{"formula": "adsorbate-free Ru(0001)", "case": "surface Ru atom (bonded to H and 9 Ru; level with the adsorbate-free surface's top heavy atom) beside intact adsorbed Hf(NEtMe)4, surface coverage 0.63 nm⁻²", "xc": "RPBE ΔSCF on r2SCAN+rVV10 geometries", "remark": "its lab check passed, but had no case like this", "core-level Ru 3d5/2 binding energy (from the Fermi level, calibrated to one measured line) [eV]": 279.68, "core-level Ru 3d5/2 binding-energy shift (relative to the substrate's own line) [eV]": -0.31}